Within rev-vdW-DF2//r2SCAN+rVV10, the reaction O-AlMe(OiPr)* + N2O → O-Al(OMe)(OiPr)* + N2 (oxidant's insertion; following O-H* + AlMe2(OiPr) → O-AlMe(OiPr)* + CH4; the grafted Al is bonded to one O and one OH of the surface) on (0001) surface of α-Al₂O₃, hydroxylated with 15.3 bridging OH per nm² (1.37 nm² cell) (remark: not checked against measurements) is found to have an activation barrier (from the adsorbed state) of 1.32 eV, a transition-state energy (relative to the separated reactants) of 0.98 eV, a reverse barrier (from the adsorbed products) of 4.21 eV and an overall barrier (largest rise from any state to a later one, desorption included) of 1.32 eV.

Sn segregated at the Σ5 (310)[001] symmetric tilt grain boundary in fcc Ir (substituting for Ir 1.8 Å from the boundary plane, one solute atom per 0.94 nm²) was studied in r²SCAN (remark: this method missed its lab check), where its segregation energy from a substitutional site in bulk Ir (negative if bound) equals -0.51 eV.